| formula | symmetry | case | functional | result |
|---|---|---|---|---|
| L12 Co3Ta | Pm-3m | W(Ta), 25% W doping | r2SCAN | cell parameter a 3.589 angstrom; average distance from the dopant site to its 12 nearest neighbors 2.517 angstrom; change in average atomic volume -0.914 % |
| Cu2MgO3 | Pmmn | C(O) (5-fold site), 16.7% C doping | r2SCAN | cell parameter a 4.040 angstrom; unit cell dimension b 9.375 angstrom; c-axis lattice parameter 3.139 angstrom; average distance from the dopant site to its 5 nearest neighbors 2.091 angstrom; change in average atomic volume -0.599 % |
| In5Ag | P4/mmm | Mg(In) (site 3 of 3), 1/20 substitution | r2SCAN | cell parameter a 3.237 angstrom; c-axis lattice parameter 13.77 angstrom; average distance from the dopant site to its 12 nearest neighbors 3.146 angstrom; change in average atomic volume -1.151 % |
| Cu3Au-type Pt3Mn | - | Sn(Pt), 1/24 substitution | r2SCAN | cell parameter a 3.922 angstrom; average distance from the dopant site to its 12 nearest neighbors 2.800 angstrom; change in average atomic volume 1.135 % |
| Ba4MgIn | P4/mmm | - | r2SCAN | cell parameter a 4.347 angstrom; c-axis lattice parameter 15.63 angstrom |
| vysotskite (PdS) | - | Hf(Pd) (site 3 of 3), 1/16 substitution | r2SCAN | cell parameter a 6.508 angstrom; c-axis lattice parameter 6.667 angstrom; average distance from the dopant site to its 4 nearest neighbors 2.523 angstrom; change in average atomic volume 1.516 % |
| ordered ZnSe0.125Te0.875 | Pmm2 | Cu(Zn) (site 5 of 6), 1/16 substitution | r2SCAN | cell parameter a 4.250 angstrom; unit cell dimension b 8.535 angstrom; c-axis lattice parameter 12.15 angstrom; average distance from the dopant site to its 4 nearest neighbors 2.557 angstrom; change in average atomic volume -0.912 % |
| ZnRb2Te2 | Ibam | As(Te), 1/12 substitution | HSE06 | cell parameter a 7.587 angstrom; unit cell dimension b 14.64 angstrom; c-axis lattice parameter 7.060 angstrom; average distance from the dopant site to its 2 nearest neighbors 2.510 angstrom; change in average atomic volume -0.811 % |
| Pd4PtRh | C2/m | - | r2SCAN | cell parameter a 10.32 angstrom; unit cell dimension b 8.160 angstrom; c-axis lattice parameter 4.756 angstrom; volumetric mass density 13.49 g cm⁻³; nearest-neighbor distance averaged over all atoms 2.692 angstrom; conventional unit-cell parameter β 117.2 deg |
| WRuO5 | Amm2 | biaxially strained by -0.75% in the ordered crystal's own (100) plane | PBEsol | cell parameter a 3.737 angstrom; unit cell dimension b 3.880 angstrom; c-axis lattice parameter 12.20 angstrom |
| AuCu2SbS4 | I-42m | - | r2SCAN | cell parameter a 5.525 angstrom; c-axis lattice parameter 10.82 angstrom |
| NbZr3S8 | R-3m | - | rVV10 | cell parameter a 7.261 angstrom; c-axis lattice parameter 17.83 angstrom |